formula; case; method; remark; Cu-H bond distance [angstrom]; smallest bonded Cu–Cu distance [angstrom]; Cu-Cu bond length (max) [angstrom]
bare Cu(111); "surface Cu atom (bonded to H and 9 Cu; level with the adsorbate-free surface's top heavy atom; one of 3 alike) beside reacted SbH3 (split into H2Sb (on Cu) and H (on Cu)), coverage 1.14 per nm²"; r2SCAN+rVV10; other products may be lower; 1.73; 2.50; 2.54